Task: estimate the rev-vdW-DF2 result for an ordered monolayer of the phosphonic acid C18H39O3P (R-PO(OH)2 → RPO3H* + ½ H2, R = octadecyl) on clean Ni(111) (packing density 4.81 molecules/nm², 1 per supercell) (remark: not checked against measurements; uncertain by about 0.2 μB).
Answer: change in the ferromagnetic slab's spin magnetic moment on monolayer formation 0.2 μB per molecule